Calculated properties

Q: What does r2SCAN+rVV10 give for the (201) surface of BaSr$_{3}$Ag$_{4}$Bi$_{4}$ (C2/m)?
A: The work function is 2.98 eV.

Task: estimate the r2SCAN+rVV10 result for the (111) surface of Cu2P (Fm-3m).
Answer: work function 4.96 eV